First-principles data

Li on Be's site next to a vacancy of O in wurtzite BeO (P63mc) (in its lowest form at each charge) was studied in HSE (remark: not checked against measurements), where its lowest principal elastic dipole moment at charge 0 (positive sign: defect expands the lattice) equals 5.0 eV, its intermediate principal elastic dipole component, charge 0 (sign convention: positive = expansive) equals 6.2 eV and its maximum eigenvalue of the elastic dipole tensor Pij for q = 0 (positive = expansive) equals 6.9 eV.
Within harmonic transition-state theory on r2SCAN+rVV10//rev-vdW-DF2, the reaction Al(C2H5)Cl* → Al(C2H5)* + Cl* on Al-terminated D023-ZrAl3(110) (remark: the same calculation in rev-vdW-DF2 missed its lab check on barriers) is found to have a log10 of the rate constant of the forward reaction in s⁻¹ at 200 °C of 11.0, a log10 of the rate constant of the forward reaction in s⁻¹ at 300 °C of 11.3, a log10 of the rate constant of the forward reaction in s⁻¹ at 400 °C of 11.5 and a lg(k_rev/s⁻¹) at 300 °C, site-normalised, unit coverages of 10.4.
An O atom (of a hydroxyl; neighbours Zn at 2.10 Å (which has 3 O), In at 2.30 Å (6 O), In at 2.36 Å (6 O); H at 0.981 Å; 0.98 Å from the defect) at interstitial H (charge -1; as a hydroxyl; nearest metals In at 2.6 Å, Zn at 2.8 Å, In at 2.8 Å, In at 2.9 Å and In at 3.0 Å) in amorphous In-Ga-Zn oxide (In:Ga:Zn = 3:1:1) was studied in LAK on r2SCAN geometries (remark: such values missed their lab check; a learned potential made the glass; it may ionize in a larger cell; metals trap two of the electrons, and in HSE06 such forms are almost never as stable as charge +1; includes a lasting rearrangement of the glass), where its C_Q(¹⁷O) equals -5.93 MHz and its EFG asymmetry parameter η equals 0.28.
Within r2SCAN+rVV10//rev-vdW-DF2, Al(CH3CH(CH2)CH3)3 adsorbed on Al/Cu-terminated θ-CuAl2(101) (remark: the same calculation in rev-vdW-DF2 missed its lab check on binding energies; some starts fell apart, so it may be short-lived) is found to have a harmonic-oscillator adsorption free energy at 10 Pa, 200 °C of 0.22 eV, a harmonic-oscillator adsorption free energy at 10 Pa, 300 °C of 0.50 eV and a harmonic-oscillator adsorption free energy at 10 Pa, 400 °C of 0.78 eV.
a single magnesium adatom on a bare TiC(100) surface (unreacted with the surface) was studied in r2SCAN+rVV10 (remark: this method missed its lab check), where its adatom binding energy Eb, free-atom reference (positive = bound) equals 1.17 eV.
Within RPBE-D3(0) on r2SCAN+rVV10 geometries, a lone HF molecule on free-standing 2D 1H-MoS2 with one S vacancy in the top plane and one in the bottom plane, as close as possible (remark: r2SCAN+rVV10 missed its lab check on the few such cases measured; the molecule can also react with the sheet) is found to have an adsorption energy E_ads in the physisorbed state (negative when bound) of -0.227 eV.
Within PBEsol on r2SCAN geometries, an additional strontium atom in the amorphous AlN matrix (charge 0, mean over cells' lowest sites) (remark: not checked against measurements; a learned potential made the glass; charge or spin leaves the guest in some cells; the glass settled further in some cells) is found to have a heat of solution relative to bulk Sr of 0.69 eV and a solution energy relative to a free strontium atom of -1.13 eV.
Within HSE06 on r2SCAN geometries, a Ga atom (bonded to 4 O; 3.97 Å from the defect) (the lower in coupling of 2 such) at an O vacancy (charge 0; the missing O was bonded to 3 Ga and 1 Zn; nearest metals Ga at 1.6 Å, Ga at 1.8 Å, Ga at 2.1 Å, Zn at 2.7 Å and Ga at 3.5 Å) in amorphous Ga-Zn oxide (Ga:Zn = 5:1) (remark: such values missed their lab check; a learned potential made the glass) is found to have a C_Q(⁷¹Ga) of 22.1 MHz.